First-principles data

r2SCAN meta-GGA predicts that the (100) surface plane of InO₅V₂ in Cmcm has a surface energy of 1.08 J/m^2.
RPBE gives the (010) surface plane of Ge₃Hf₃Ni₂ in Cmcm an adsorption energy of intact N₂ (RPBE) of -0.85 eV.
r2SCAN meta-GGA gives Ce11BiO24 in P-3m1 (remark: the magnetic order is undecided) a maximum atomic magnetic moment μ_max of 0.13 Bohr magnetons and a net magnetization of 0.02 T.
r2SCAN meta-GGA gives Au₈C₁₁Nb₄V₁₂ in P3m1 an atomic volume of 12.3 A^3/atom.
r2SCAN meta-GGA gives GaRe2O6 in P-31m a ΔH_f of -1.69 eV/atom.
an optimally tuned hybrid (PBE-based) gives AlLiSb₂Se₂Sr₃ in P2₁/c a tuned short-range exact-exchange mixing parameter of 31.0 % and a spatial spread of the Wannier orbital on which the hybrid functional is tuned of 3.85 Å².
r2SCAN+rVV10 gives Bi₂CdO₄ in R3̄m a ΔH_f of -1.17 eV/atom.
DFT (PBEsol) predicts that N₂NbSc in P6₃/mmc has a ΔH_f of -1.84 eV/atom.
r2SCAN+rVV10 gives Cu2NS4 in Pca21 a mass density of 3.80 g/cc, an energy above the convex hull of competing phases of 23 meV per atom, a cohesive energy (E_coh) of 3.79 eV/atom and a DOS at E_F of 0.47 per eV per atom.
r2SCAN meta-GGA gives Zr6Sn16TaTcO48 in P-31m a mass density of 6.66 g/cc and a cohesive energy (E_coh) of 5.55 eV/atom.
r2SCAN+rVV10 gives a neutral As vacancy (V_As) in As₁₇H₉S₁₉ in P1 (As-rich) a ΔE_f of 0.83 eV.
r2SCAN meta-GGA gives orthorhombic perovskite CoO₃Pr a ΔH_f of -2.49 eV/atom.